{"formula": "C_O with added H near the a-Al2O3/a-InGaZnO4 interface", "case": "1.2 Å from interface 1 on the amorphous InGaZnO4 side", "xc": "r²SCAN", "remark": "one site in one model; includes a wider rearrangement of the stack; an unsure charge correction; its depth differs with its charge; the passivant doesn't stay bonded at the defect; not checked against measurements", "binding energy (positive if bound) relative to interstitial H 4.7 Å into the amorphous InGaZnO4 (Fermi level at the VBM of amorphous InGaZnO4) [eV]": -0.81, "binding energy (positive if bound) relative to interstitial H 4.7 Å into the amorphous InGaZnO4 (Fermi level at mid-gap of amorphous InGaZnO4) [eV]": -0.81, "binding energy (positive if bound) relative to interstitial H 4.7 Å into the amorphous InGaZnO4 (Fermi level at the CBM of amorphous InGaZnO4) [eV]": -0.10}
{"formula": "Si3N4(0001) (β phase) covered by NH2 at 6.0 per nm² and NH at 6.0 per nm²", "case": "etch step (*N)2SiF2 + HF(g) + H2O(g) → (*N)SiF3 + *NH + H2O(g) (HF breaking the Si-N back bond, with H2O as the proton's relay; once the site has reacted with 1 HF; the site also has a dative bond to *NH2), 1.50 nm² slab cell", "xc": "r2SCAN+rVV10", "length of the new Si-F bond in the product [Å]": 1.68, "length of the new N-H bond in the product [Å]": 1.01}
{"formula": "a-In–Ga–Zn–O with cation ratio In:Ga:Zn = 3:1:1", "case": "In atom (bonded to 6 O; 3.35 Å from the defect) at interstitial H (charge -1; as H on metal; nearest metals Zn at 1.9 Å, In at 1.9 Å, In at 2.1 Å, In at 3.1 Å and In at 3.2 Å)", "xc": "LAK on r2SCAN geometries", "remark": "such values missed their lab check, which had only other elements; a learned potential made the glass; usually not the lowest form at this charge; includes a lasting rearrangement of the glass; the sign means little, as η is near 1", "quadrupole coupling C_Q of ¹¹⁵In [MHz]": 152}
{"formula": "wurtzite ZnO(0001) film sandwiched between two Ag(111) electrodes under short-circuit boundary conditions", "case": "single-domain film of 8 cation layers, abrupt interfaces, fcc-Ag coherently strained to the film", "xc": "LDA on r2SCAN+rVV10 geometries", "remark": "not checked against measurements; sensitive to the k-mesh; a band edge is near the Fermi level in r2SCAN+rVV10, so carriers may spill into the film", "out-of-plane electric field in the film (negative if it opposes the polarization) [MV/cm]": -1.6}
{"formula": "zinc-blende indium monoarsenide", "sg": "F-43m", "case": "bismuth substituting for arsenic (BiAs), charge state 0, 1×10²⁰ defects per cm³", "xc": "HSE06 (partly with r2SCAN force constants) + T-matrix and Boltzmann transport", "remark": "the same calculation in r2SCAN missed its lab check", "lattice thermal conductivity at 300 K (free paths limited by boundaries to 20 nm) [W/(m K)]": 2.87, "lattice thermal conductivity at 300 K (free paths limited by boundaries to 100 nm) [W/(m K)]": 5.57, "lattice thermal conductivity at 300 K (free paths limited by boundaries to 1000 nm) [W/(m K)]": 9.83}
{"formula": "zinc-blende boron monophosphide", "sg": "F-43m", "case": "molybdenum substituting for boron (MoB), uncharged, spin moment 1 μB per defect, 1e20 defects per cm³", "xc": "r2SCAN + T-matrix and Boltzmann transport", "remark": "this method missed its lab check; leaves out scattering by the defect's spin or reorientation; rough, as its electronic state depends on the k-points", "reduction of the lattice thermal conductivity at 300 K [%]": 73, "added thermal resistivity at 300 K [m K/kW]": 5.6}
{"formula": "silicon-rich hydrogenated amorphous silicon nitride (SiN:H) with 13% H (modelled as Si52N56H16)", "case": "one N2 molecule", "xc": "r2SCAN on r2SCAN+rVV10 geometries", "remark": "not checked against measurements; the glass is a bond-switching model; for the intact gas, which may also react with the glass; may be too low, as a cell with no path isn't counted; in some cells the gas reacts beyond the saddle, or the gas is partly an ion, which semilocal DFT favours", "barrier to permeation (highest point of the easiest path through the glass, relative to the free gas, median over 3 cells) [eV]": 4.62, "barrier to diffusion (highest point of the easiest path through the glass, relative to the lowest site, median over 3 cells) [eV]": 4.50}
{"formula": "ferroelectric LiNbO3", "sg": "R3c", "case": "Pt on Nb's site", "xc": "r²SCAN", "distance from the Pt atom to its nearest neighbour, O (charge +5) [Å]": 1.86, "displacement of the Pt atom from the lattice site (charge +5) [Å]": 0.16, "distance from the Pt atom to its nearest neighbour, O (charge +4) [Å]": 1.88, "displacement of the Pt atom from the lattice site (charge +4) [Å]": 0.18, "distance from the Pt atom to its nearest neighbour, O (charge +3) [Å]": 1.87, "displacement of the Pt atom from the lattice site (charge +3) [Å]": 0.17}
{"formula": "reaction CO2* → CO* + O* on Ru/Si-terminated CsCl-type RuSi(110) precovered with 6.2 CO per nm²", "case": "slab cell with a surface area of 0.97 nm²", "xc": "harmonic transition-state theory on RPBE//rev-vdW-DF2", "log10 of the backward rate constant in s⁻¹ (300 °C, per site at unit coverages)": 2.7}
{"formula": "tetragonal (P42/nmc) HfO2 co-doped with 3.12 at.% Sc and 3.12 at.% P (cation basis)", "case": "cell and ions relaxed to zero stress, single Hf30ScPO64 SQS cell", "xc": "r2SCAN+rVV10", "effective coordination number of Sc": 6.5, "mean bond length of Sc [Å]": 2.166, "effective coordination number of Hf": 6.5, "mean bond length of Hf [Å]": 2.128, "effective coordination number of P": 4.0, "mean bond length of P [Å]": 1.563}
{"formula": "rutile tin(IV) oxide", "case": "silicon substituting for tin (SiSn), total magnetic moment 1 μB for q = +1 and 0 μB for q = 0", "xc": "HSE06", "remark": "the carrier changes its orbital on the way; from an extrapolated curve; such barriers missed their lab check, and real ones can be far lower", "Marcus capture barrier (electron capture at charge +1) [eV]": 0.27, "classical capture barrier from the configuration-coordinate curves (hole capture at charge 0) [eV]": 0.10, "Marcus capture barrier (hole capture at charge 0) [eV]": 0.11}
{"formula": "a-InGaO (In:Ga = 2:1)", "case": "O atom (bonded to 2 In and 2 Ga; 2.55 Å from the defect) at an O vacancy holding one H (charge -1; as H on metal; the missing O was bonded to 2 In and 1 Ga; nearest metals Ga at 1.9 Å, In at 2.1 Å, In at 2.3 Å, In at 3.2 Å and Ga at 3.3 Å)", "xc": "LAK on r2SCAN geometries", "remark": "such values missed their lab check; a learned potential made the glass; metals trap two of the electrons, and in HSE06 such forms are almost never as stable as charge +1", "quadrupole coupling C_Q of ¹⁷O [MHz]": -3.15}
{"formula": "α-cristobalite SiO2(101) with 4.9 single silanols per nm²", "case": "band of the symmetric C-H stretch of CH3 bonded to Hf (one mode per cell) at the reacting site after the step O-H* + HfCp2Me2 → O-Hf(C5H5)2Me* + CH4, 1.6 nm² cell", "xc": "GGA-PBEsol", "remark": "the product may have lower forms", "mean length of the stretching bonds [Å]": 1.107}
{"formula": "reaction Pt(CH3)3(Cp)* → Pt(cyclo[CCHCHCHCH])(CH3)3* + H* on Si-terminated PtSi(011) (axes b < a < c) precovered with 3.8 CH3 per nm²", "case": "slab cell with a surface area of 1.58 nm²", "xc": "rev-vdW-DF2", "C-H distance in the transition state (breaking bond) [Å]": 1.65, "magnitude of the transition state's imaginary frequency (rigid slab) [cm-1]": 1171, "net Bader charge on the adsorbate in the transition state [e]": -0.95, "zero-point correction to the forward barrier [eV]": -0.24}
{"formula": "gaseous ZrCl3(dmp)", "case": "name: trichloro(3-dimethylaminopropyl)zirconium", "xc": "G0W0@ωB97X-D3(BJ)//ωB97X-D3(BJ)", "remark": "not checked against measurements", "binding energy of occupied level 7 (counted from the highest, with levels of like energy grouped) [eV]": 12.3, "binding energy of occupied level 8 (counted from the highest, with levels of like energy grouped) [eV]": 12.6, "binding energy of occupied level 9 (counted from the highest, with levels of like energy grouped) [eV]": 12.9, "binding energy of occupied level 10 (counted from the highest, with levels of like energy grouped) [eV]": 13.4, "binding energy of occupied level 11 (counted from the highest, with levels of like energy grouped) [eV]": 13.8, "binding energy of occupied level 12 (counted from the highest, with levels of like energy grouped) [eV]": 14.2}
{"formula": "initially clean Co(0001) after adsorption of 4.8 Cl atoms per nm²", "case": "reaction HCl(g) → Cl(surface) + 1/2 H2(g), 0.63 nm² slab cell", "xc": "RPBE//r2SCAN+rVV10", "remark": "r2SCAN+rVV10 missed its lab check", "mean reaction energy (from zero up to this coverage) [eV]": -0.95}
{"formula": "an As vacancy near the interface of HfO2 on In-terminated InAs(001)", "case": "1.9 Å into the InAs from interface 1, the upper cation-terminated (001) face of InAs against HfO2, at a site bonded to 4 In", "xc": "r²SCAN", "remark": "one site in one model; not converged with the cell's size; the same calculation in HSE06 missed its lab check", "effective correlation energy U (charge +2) [eV]": -0.26, "effective correlation energy U (charge +1) [eV]": 0.76}
{"formula": "a-InGaO (In:Ga = 1:1)", "case": "O atom (bonded to 3 In and 1 Ga; to 2 In and 1 Ga without the defect; 3.78 Å from the defect) at an O vacancy (charge +2; the missing O was bonded to 3 In and 1 Ga; nearest metals In at 2.3 Å, Ga at 2.4 Å, In at 2.6 Å, In at 2.8 Å and In at 3.8 Å)", "xc": "r²SCAN", "remark": "such values missed their lab check; a learned potential made the glass", "quadrupole coupling C_Q of ¹⁷O [MHz]": -3.08, "field-gradient asymmetry η": 0.51}
{"formula": "amorphous WO3", "case": "reaction W-O + H2O → W-OH + H-O of one molecule with one W-O bond, at one 1.94 Å bond picked as typical, with the attacked W bonded to 6 O, and the leaving O to 2 W at an angle of 121° to the bond", "xc": "r2SCAN+rVV10", "remark": "barely checked against measurements; a learned potential made the glass; its cells are open ones, with large voids; probably about 0.2 eV too low, to judge by coupled cluster on molecules; the search is unsure in glasses with a metal; the highest of 2 saddles; a higher saddle may lie on the way", "transition-state energy (relative to the free gas and the empty glass) [eV]": 0.50}
{"formula": "cubic carbon", "sg": "Fd-3m", "case": "substitutional zirconium atom (ZrC), lowest-energy configuration for each charge state", "xc": "DD-r2SCAN", "lowest principal value of the elastic dipole (positive if it expands the crystal) (charge -1, Fermi level at the valence band top) [eV]": 45.3, "middle principal value of the elastic dipole (positive if it expands the crystal) (charge -1, Fermi level at the valence band top) [eV]": 45.3, "highest principal value of the elastic dipole (positive if it expands the crystal) (charge -1, Fermi level at the valence band top) [eV]": 55.5}
{"formula": "a-GaZnO (Ga:Zn = 1:5)", "case": "Zn atom (neighbours O at 2.00 and 2.08 Å; H at 1.72 Å; nearest metal Zn at 2.65 Å; 1.62 Å from the defect) at an O vacancy holding one H (charge -1; as H on metal; the missing O was bonded to 4 Zn; nearest metals Zn at 1.6 Å, Zn at 1.8 Å, Zn at 1.8 Å, Zn at 2.5 Å and Zn at 3.4 Å)", "xc": "r²SCAN", "remark": "not checked against measurements; a learned potential made the glass; metals trap two of the electrons, and in HSE06 such forms are almost never as stable as charge +1; without the cell's charged background, about 0.2 eV higher per unit of positive charge; with the core hole its sign may differ", "initial-state Zn 1s binding-energy shift (relative to its element's mean in the defect-free film) [eV]": 0.93, "initial-state Zn 1s binding-energy shift (relative to the same atom without the defect) [eV]": 0.43}
{"formula": "NO adsorbed on the Rh(100) surface", "xc": "RPBE//rev-vdW-DF2", "remark": "the same calculation in rev-vdW-DF2 missed its lab check", "adsorption energy (negative if bound) [eV]": -2.16, "formation energy (against NH3(g), H2O(g) and H2(g)) [eV]": 1.94}
{"formula": "4H-SiC(0001), otherwise H-terminated", "case": "reaction H(g) + SiH2Cl* → SiH2* + HCl(g) (abstraction by a radical) at a surface Si atom, adjacent Si-H group, surface supercell of 0.98 nm²", "xc": "RPBE//r2SCAN+rVV10", "remark": "not checked against measurements", "adsorption energy before reaction (negative if bound) [eV]": 0.03, "reaction energy (from the separated reactants to the separated products) [eV]": -0.46, "reaction energy (from the separated reactants to the adsorbed products, before desorption) [eV]": -0.42, "desorption energy of the gaseous product [eV]": -0.05}
{"formula": "V_Ga near the interface of HfO2 with the (0001) face of GaN", "case": "interface 1: Ga-polar GaN(0001) against HfO2, site 6.1 Å into GaN with 4 N neighbours", "xc": "HSE06", "remark": "one site in one model; the defect moves or rebonds away from this site; this method missed its lab check", "transition level above valence band of GaN (+4/+3) [eV]": 0.30, "transition level below conduction band of GaN (+4/+3) [eV]": 2.91, "transition level above valence band of amorphous HfO2 (+4/+3) [eV]": 1.42, "transition level below conduction band of amorphous HfO2 (+4/+3) [eV]": 4.13, "transition level above valence band of GaN (+3/0) [eV]": 1.03, "transition level below conduction band of GaN (+3/0) [eV]": 2.18}
{"formula": "CH2NH2(a) → CHNH2(a) + H(a) on the Pt(111) facet", "xc": "RPBE//rev-vdW-DF2", "activation barrier from the adsorbed reactant [eV]": 0.98}
{"formula": "monoclinic HfO2", "sg": "P21/c", "case": "In on Hf's site next to Lu on Hf's site, net spin 1 μB at charge -1 and 0 μB at charge -2, in a metastable form at charge -2", "xc": "HISS", "remark": "one charge is never the lowest (negative U); the pair isn't bound at some charges; the host also self-traps holes; from an extrapolated curve; such barriers missed their lab check, and real ones can be far lower", "classical capture barrier from the configuration-coordinate curves (hole capture at charge -2) [eV]": 0.01}
{"formula": "amorphous In-Ga oxide (In:Ga = 1:5)", "case": "In atom (bonded to 6 O; 3.97 Å from the defect) at interstitial H (charge -1; as H on metal; nearest metals Ga at 1.5 Å, Ga at 2.2 Å, Ga at 2.6 Å, Ga at 3.2 Å and Ga at 3.3 Å)", "xc": "HSE06 on r2SCAN geometries", "remark": "such values missed their lab check, which had only other elements; a learned potential made the glass; usually not the lowest form at this charge", "quadrupole coupling C_Q of ¹¹⁵In [MHz]": 225}
{"formula": "monoclinic gallia", "case": "vanadium substituting for gallium, on Ga bonded to 6 O at 2.00 Å on average, magnetization 1 μB per cell at charge +1 and 2 μB per cell at charge 0", "xc": "HSE06 + one-dimensional multiphonon theory", "remark": "other routes probably dominate; depends on where the coupling is taken; such values missed their lab check badly, and real capture can be far faster", "direct multiphonon capture cross-section at 300 K (electron capture at charge +1) [cm²]": 1.6e-22, "direct multiphonon capture cross-section at 150 K (electron capture at charge +1) [cm²]": 2.1e-22, "direct multiphonon capture cross-section at 450 K (electron capture at charge +1) [cm²]": 1.9e-22, "direct multiphonon capture coefficient at 300 K (electron capture at charge +1) [cm³/s]": 3.7e-15, "activation energy of the capture cross-section near 300 K (electron capture at charge +1) [eV]": 0.00}
{"formula": "amorphous In-Ga-Zn oxide (In:Ga:Zn = 3:1:2)", "case": "In atom (bonded to 5 O; to 6 O without the defect; 3.93 Å from the defect) at an O vacancy holding two H (charge +2; as one H on metal and a hydroxyl; the missing O was bonded to 1 In and 2 Zn; nearest metals Zn at 1.9 Å, Zn at 2.0 Å, In at 2.1 Å, In at 3.3 Å and Ga at 3.4 Å)", "xc": "HSE06 on r2SCAN geometries", "remark": "such values missed their lab check, which had only other elements; a learned potential made the glass", "quadrupole coupling C_Q of ¹¹⁵In [MHz]": 282}
{"formula": "adsorbed CO on Si-terminated Mo3Si(110) carrying 17.0 pre-adsorbed O per nm²", "case": "slab cell with a surface area of 1.35 nm²", "xc": "rev-vdW-DF2", "remark": "this method missed its lab check on clean surfaces; the surface itself rearranges; the layer rearranges into a lower form than its reference; the search may have missed a lower arrangement of the layer; may include a further rebuilding of the surface", "adsorption energy (negative if bound) [eV]": -0.78, "change in adsorption energy from the clean surface (positive if weaker) [eV]": 0.91}
{"formula": "gaseous Cu(acac)(PMe3)", "case": "name: (acetylacetonato)(trimethylphosphine)copper", "xc": "binary-encounter-Bethe (BEB) theory on G0W0 levels//ωB97X-D3(BJ)", "remark": "not checked against measurements", "total electron-impact ionization cross section at 8 eV [Å²]": 0.109, "total electron-impact ionization cross section at 10 eV [Å²]": 0.936, "total electron-impact ionization cross section at 12 eV [Å²]": 2.10, "total electron-impact ionization cross section at 15 eV [Å²]": 5.01, "total electron-impact ionization cross section at 20 eV [Å²]": 12.1, "total electron-impact ionization cross section at 30 eV [Å²]": 22.4}
{"formula": "B1 magnesium monoxide", "case": "niobium substituting for magnesium (NbMg), charge 0, spin 3/2, about Oh symmetry, nucleus: Nb with 6 O at 2.21 Å, part of the defect and with the most spin", "xc": "HSE06", "net spin on the atom (in its Voronoi cell) [electrons]": 2.197, "net s spin on the atom (in its PAW sphere) [electrons]": 0.014, "net p spin on the atom (in its PAW sphere) [electrons]": 0.014, "net d spin on the atom (in its PAW sphere) [electrons]": 2.088}